CrPd3Au2 (Cmmm); DFT (r2SCAN); gold electric field gradient (Vzz) -6.70 ×10²¹ V/m²; electric field gradient asymmetry η at the gold nucleus 0.22; absolute value of the nuclear quadrupole coupling constant of gold 88.7 MHz; highest zero-field quadrupole resonance frequency of the Au nuclei 44.7 MHz
Zr3Au2Zn intermetallic (P4/mmm); DFT (r2SCAN); gold electric field gradient (Vzz) -11.1 ×10²¹ V/m²; electric field gradient asymmetry η at the gold nucleus 0.00; absolute value of the nuclear quadrupole coupling constant of gold 147 MHz; highest zero-field quadrupole resonance frequency of the Au nuclei 73.6 MHz
TaRhIrAl intermetallic (I-4m2); DFT (r2SCAN); tantalum electric field gradient (Vzz) -3.97 ×10²¹ V/m²; absolute value of the nuclear quadrupole coupling constant of tantalum 304 MHz; highest zero-field quadrupole resonance frequency of the Ta nuclei 65.2 MHz
yttrium gold germanide YAuGe (P-62m); DFT (r2SCAN); gold electric field gradient (Vzz) -9.57 ×10²¹ V/m²; electric field gradient asymmetry η at the gold nucleus 0.56; absolute value of the nuclear quadrupole coupling constant of gold 127 MHz; highest zero-field quadrupole resonance frequency of the Au nuclei 66.5 MHz
scandium osmium oxide Sc6OsO12 (R-3); DFT (r2SCAN); osmium electric field gradient (Vzz) 16.8 ×10²¹ V/m²; electric field gradient asymmetry η at the osmium nucleus 0.93
CaAuZn5 (Pnma); DFT (r2SCAN); gold electric field gradient (Vzz) -10.3 ×10²¹ V/m²; electric field gradient asymmetry η at the gold nucleus 0.26
BaCaAu5Si2 (P4/mmm); DFT (r2SCAN); silicon electric field gradient (Vzz) -0.09 ×10²¹ V/m²
Ba4AuZn2 intermetallic (Cmcm); DFT (r2SCAN); gold electric field gradient (Vzz) -11.2 ×10²¹ V/m²; electric field gradient asymmetry η at the gold nucleus 0.03; absolute value of the nuclear quadrupole coupling constant of gold 149 MHz; highest zero-field quadrupole resonance frequency of the Au nuclei 74.4 MHz
calcium palladium platinum antimonide Ca2Pd3PtSb4 (P-4m2); DFT (r2SCAN); platinum electric field gradient (Vzz) -1.86 ×10²¹ V/m²; electric field gradient asymmetry η at the platinum nucleus 0.00
BaPdPt2 (R-3m); DFT (r2SCAN); platinum electric field gradient (Vzz) -22.7 ×10²¹ V/m²; electric field gradient asymmetry η at the platinum nucleus 0.52
La4Fe (Fdd2); DFT (r2SCAN); iron electric field gradient (Vzz) -10.4 ×10²¹ V/m²; electric field gradient asymmetry η at the iron nucleus 0.48
RhIr2 intermetallic (P-3m1); DFT (r2SCAN); rhodium electric field gradient (Vzz) -0.64 ×10²¹ V/m²; iridium electric field gradient (Vzz) 1.79 ×10²¹ V/m²; electric field gradient asymmetry η at the iridium nucleus 0.00; absolute value of the nuclear quadrupole coupling constant of iridium 35.4 MHz; highest zero-field quadrupole resonance frequency of the Ir nuclei 17.7 MHz
LaPtAu4 (R3m); DFT (r2SCAN); platinum electric field gradient (Vzz) -21.1 ×10²¹ V/m²; electric field gradient asymmetry η at the platinum nucleus 0.00
lutetium osmium hydride LuOsH5 (Cmcm); DFT (r2SCAN); osmium electric field gradient (Vzz) 35.8 ×10²¹ V/m²; electric field gradient asymmetry η at the osmium nucleus 0.03
BaAuGe (P63/mmc); DFT (r2SCAN); gold electric field gradient (Vzz) 30.7 ×10²¹ V/m²; electric field gradient asymmetry η at the gold nucleus 0.00
Pd6AuAl2 (C2/m); DFT (r2SCAN); gold electric field gradient (Vzz) 10.8 ×10²¹ V/m²; electric field gradient asymmetry η at the gold nucleus 0.96; absolute value of the nuclear quadrupole coupling constant of gold 143 MHz; highest zero-field quadrupole resonance frequency of the Au nuclei 81.7 MHz
barium rhodium iridium boride Ba2Rh3Ir2B4 (Fmmm); DFT (r2SCAN); iridium electric field gradient (Vzz) 34.4 ×10²¹ V/m²; electric field gradient asymmetry η at the iridium nucleus 0.05
CaPtIrO6 (P-31c); DFT (r2SCAN); iridium electric field gradient (Vzz) 10.9 ×10²¹ V/m²; electric field gradient asymmetry η at the iridium nucleus 0.00
La8Rh3Ir2 intermetallic (C2/m); DFT (r2SCAN); iridium electric field gradient (Vzz) -4.16 ×10²¹ V/m²; electric field gradient asymmetry η at the iridium nucleus 0.78; absolute value of the nuclear quadrupole coupling constant of iridium 82.0 MHz; highest zero-field quadrupole resonance frequency of the Ir nuclei 45.0 MHz
MnPtGe (Pnma); DFT (r2SCAN); platinum electric field gradient (Vzz) 13.7 ×10²¹ V/m²; electric field gradient asymmetry η at the platinum nucleus 0.16
cesium manganese gold bromide Cs2MnAuBr6 (I4/mmm); r²SCAN+U+rVV10; gold electric field gradient (Vzz) 2.93 ×10²¹ V/m²; electric field gradient asymmetry η at the gold nucleus 0.00; absolute value of the nuclear quadrupole coupling constant of gold 38.7 MHz; highest zero-field quadrupole resonance frequency of the Au nuclei 19.4 MHz
LaPtAl2 intermetallic (Cmcm); DFT (r2SCAN); platinum electric field gradient (Vzz) 8.50 ×10²¹ V/m²; electric field gradient asymmetry η at the platinum nucleus 0.91
lanthanum iridium silicide La3Ir2Si3 (Cmcm); DFT (r2SCAN); iridium electric field gradient (Vzz) 19.3 ×10²¹ V/m²; electric field gradient asymmetry η at the iridium nucleus 0.05; absolute value of the nuclear quadrupole coupling constant of iridium 380 MHz; highest zero-field quadrupole resonance frequency of the Ir nuclei 190 MHz
Au2CuAl intermetallic (C2/m); DFT (r2SCAN); gold electric field gradient (Vzz) -5.27 ×10²¹ V/m²; electric field gradient asymmetry η at the gold nucleus 0.89; absolute value of the nuclear quadrupole coupling constant of gold 69.7 MHz; highest zero-field quadrupole resonance frequency of the Au nuclei 39.2 MHz
VPdPt2 intermetallic (I4/mmm); DFT (r2SCAN); platinum electric field gradient (Vzz) 4.53 ×10²¹ V/m²; electric field gradient asymmetry η at the platinum nucleus 0.07
MgPdPt2 intermetallic (P4/mmm); DFT (r2SCAN); platinum electric field gradient (Vzz) -8.68 ×10²¹ V/m²; electric field gradient asymmetry η at the platinum nucleus 0.69
LaAuIn2 (Cmcm); DFT (r2SCAN); gold electric field gradient (Vzz) 6.40 ×10²¹ V/m²; electric field gradient asymmetry η at the gold nucleus 0.43
Ba6PtAg (P-31c); DFT (r2SCAN); silver electric field gradient (Vzz) 0.84 ×10²¹ V/m²; electric field gradient asymmetry η at the silver nucleus 0.00
Y2PtAu intermetallic (P2_1/m); DFT (r2SCAN); platinum electric field gradient (Vzz) -13.5 ×10²¹ V/m²; electric field gradient asymmetry η at the platinum nucleus 0.96; gold electric field gradient (Vzz) 16.3 ×10²¹ V/m²; electric field gradient asymmetry η at the gold nucleus 0.82; absolute value of the nuclear quadrupole coupling constant of gold 215 MHz; highest zero-field quadrupole resonance frequency of the Au nuclei 119 MHz
Ba4AuGa intermetallic (C2/c); DFT (r2SCAN); gold electric field gradient (Vzz) 19.3 ×10²¹ V/m²; electric field gradient asymmetry η at the gold nucleus 0.93; absolute value of the nuclear quadrupole coupling constant of gold 255 MHz; highest zero-field quadrupole resonance frequency of the Au nuclei 145 MHz
RhCuAuIn (Pmmm); DFT (r2SCAN); gold electric field gradient (Vzz) 22.5 ×10²¹ V/m²; electric field gradient asymmetry η at the gold nucleus 0.41; absolute value of the nuclear quadrupole coupling constant of gold 298 MHz; highest zero-field quadrupole resonance frequency of the Au nuclei 153 MHz
CaLaPd2Pt6B2 (P6/mmm); DFT (r2SCAN); platinum electric field gradient (Vzz) -22.5 ×10²¹ V/m²; electric field gradient asymmetry η at the platinum nucleus 0.61; boron electric field gradient (Vzz) -0.37 ×10²¹ V/m²; absolute value of the nuclear quadrupole coupling constant of boron 0.365 MHz; highest zero-field quadrupole resonance frequency of the B nuclei 0.183 MHz